Simulation summary

crystal & case & functional & remark & number of s electrons gained within the atom's sphere on introducing the defect \\
\hline
InGaZnO$_{4}$ (amorphous) & Ga atom (with a share of the trapped electrons; neighbours O at 1.89, 1.90 and 1.95 Å; nearest metal Zn at 2.50 Å; 1.47 Å from the defect) at an O vacancy (charge 0; the missing O was bonded to 1 Ga and 2 Zn; nearest metals Ga at 1.5 Å, Zn at 1.5 Å, Zn at 2.2 Å, Ga at 3.2 Å and Ga at 3.6 Å) & r2SCAN meta-GGA & a learned potential made the glass & 0.10 \\